InGaZnO4 (space group P2/m), (N_{O}–V_{O}) defect complex, with its cations ordered, on the O site with 2 Ga + 2 Zn neighbours at a mean 1.99 Å and the O site with 2 Ga + 2 Zn neighbours at a mean 1.99 Å, net spin 1 μB at charge +2 and 0 μB at charge +1, in a metastable form at charge +2 by HISS (remark: the pair isn't bound at some charges; such barriers missed their lab check, and real ones can be far lower) -> classical electron capture barrier at charge +2 from the configuration coordinate diagram 0.47 eV, Marcus-theory energy barrier to electron capture, initial charge +2 0.59 eV, classical barrier for hole capture at charge state +1 (configuration-coordinate diagram) 0.00 eV, hole capture barrier from Marcus theory (initial charge state +1) 0.00 eV
ZnO, N_{O} center, net spin 1 μB at charge 0 and 0 μB at charge -1 by r2SCAN (remark: this level is far from its measurements; such barriers missed their lab check, and real ones can be far lower) -> classical electron capture barrier at charge 0 from the configuration coordinate diagram 0.00 eV, Marcus-theory energy barrier to electron capture, initial charge 0 0.01 eV, hole capture barrier from Marcus theory (initial charge state -1) 0.02 eV
wurtzite GaN (space group P63mc), In on Ga's site next to a vacancy of N, net spin 1 μB at charge +2 and 0 μB at charge +1 by HISS (remark: from an extrapolated curve; such barriers missed their lab check, and real ones can be far lower) -> classical electron capture barrier at charge +2 from the configuration coordinate diagram 1.90 eV
Si, substitutional vanadium, net spin 1 μB at charge 0 and 2 μB at charge -1 by r2SCAN (remark: the spin is unsure; such barriers missed their lab check, and real ones can be far lower) -> classical barrier for hole capture at charge state -1 (configuration-coordinate diagram) 0.04 eV, hole capture barrier from Marcus theory (initial charge state -1) 0.03 eV